Within r2SCAN+rVV10, a β-Ga2O3 film (C2/m phase, (-201) orientation, free-standing, 6 cation layers) (indexed on a 12.2 × 3.0 × 5.8 Å cell, 2×1 cell, with 1 × (O replaced by 2 F) on each face per 45 Å² cell) (remark: not checked against measurements) is found to have a surface stress component parallel to the 6.08 Å lattice vector (positive = tensile) of -1.28 N/m, a surface stress σs perpendicular to the 6.08 Å cell vector (negative if compressive) of -0.26 N/m and an absolute in-plane shear surface stress parallel to the 6.08 Å cell edge of 0.06 N/m.